First-principles data

Crystal & Symmetry & Theory & Result \\
\hline
trigonal PtRu$_{2}$ & No. 164 & DFT-r2SCAN & 4d-projected local density of states at the Fermi level per eV per ruthenium atom 1.02; 5d-projected local density of states at the Fermi level per eV per platinum atom 0.66 \\
V14FeRu & P4/mmm & DFT-r2SCAN & 3d-projected local density of states at the Fermi level per eV per vanadium atom 1.14; 3d-projected local density of states at the Fermi level per eV per iron atom 0.58; 4d-projected local density of states at the Fermi level per eV per ruthenium atom 0.39 \\
tetragonal CuMgPd$_{2}$ & No. 139 & DFT-r2SCAN & 4d-projected local density of states at the Fermi level per eV per palladium atom 0.10; 3d-projected local density of states at the Fermi level per eV per copper atom 0.14 \\
Hf2NiP2 & P63/mmc & DFT-r2SCAN & 5d-projected local density of states at the Fermi level per eV per hafnium atom 0.26; 3d-projected local density of states at the Fermi level per eV per nickel atom 0.075; 3p-projected local density of states at the Fermi level per eV per phosphorus atom 0.029 \\
cubic HfNi$_{4}$Pd & No. 216 & DFT-r2SCAN & 5d-projected local density of states at the Fermi level per eV per hafnium atom 0.57; 3d-projected local density of states at the Fermi level per eV per nickel atom 0.81; 4d-projected local density of states at the Fermi level per eV per palladium atom 0.37 \\
tetragonal B$_{8}$Ni$_{2}$Ru$_{18}$Ti$_{9}$ & No. 127 & DFT-r2SCAN & 3d-projected local density of states at the Fermi level per eV per titanium atom 0.29; 3d-projected local density of states at the Fermi level per eV per nickel atom 1.10; 4d-projected local density of states at the Fermi level per eV per ruthenium atom 0.45; 2p-projected local density of states at the Fermi level per eV per boron atom 0.11 \\
tetragonal Ge$_{2}$Ni$_{2}$Zr & No. 129 & DFT-r2SCAN & 4d-projected local density of states at the Fermi level per eV per zirconium atom 0.60; 3d-projected local density of states at the Fermi level per eV per nickel atom 0.44; 4s-projected local density of states at the Fermi level per eV per germanium atom 0.021; 4p-projected local density of states at the Fermi level per eV per germanium atom 0.18 \\
tetragonal CoZnZr$_{4}$ & No. 124 & DFT-r2SCAN & 4d-projected local density of states at the Fermi level per eV per zirconium atom 1.42; 3d-projected local density of states at the Fermi level per eV per cobalt atom 0.71; 3d-projected local density of states at the Fermi level per eV per zinc atom 0.024 \\
orthorhombic HfPt$_{2}$Si & No. 63 & DFT-r2SCAN & 5d-projected local density of states at the Fermi level per eV per platinum atom 0.24; 5d-projected local density of states at the Fermi level per eV per hafnium atom 0.50; 3p-projected local density of states at the Fermi level per eV per silicon atom 0.26 \\
rhombohedral Ni$_{3}$Sc$_{2}$Si & No. 166 & DFT-r2SCAN & 3d-projected local density of states at the Fermi level per eV per scandium atom 0.51; 3d-projected local density of states at the Fermi level per eV per nickel atom 0.35; 3p-projected local density of states at the Fermi level per eV per silicon atom 0.28 \\
Ti5B2Te & I4/mcm & DFT-r2SCAN & 3d-projected local density of states at the Fermi level per eV per titanium atom 1.33; 2p-projected local density of states at the Fermi level per eV per boron atom 0.11; 5s-projected local density of states at the Fermi level per eV per tellurium atom 0.010; 5p-projected local density of states at the Fermi level per eV per tellurium atom 0.054 \\
monoclinic MgS$_{8}$Ti$_{4}$ & No. 12 & DFT-r2SCAN & 3d-projected local density of states at the Fermi level per eV per titanium atom 1.25; 3p-projected local density of states at the Fermi level per eV per sulfur atom 0.11 \\